Calculations on Sn(C2H9N2)(OH)(H2O)3²⁺ (aq) (roughly square pyramidal, singlet, ligand bound by 1 amine N, protonated at amine N; ligand, in any protonation state: ethylenediamine) with ωB97M-V/SMD//B3LYP-D4 with no outer waters yield a Sn-N(amine) bond order (Wiberg) of 0.40, a Sn–hydroxido Wiberg BO of 0.60, a smallest WBI between Sn and a coordinated water molecule of 0.12 and a greatest Sn–Ow Wiberg index among the water ligands of 0.22.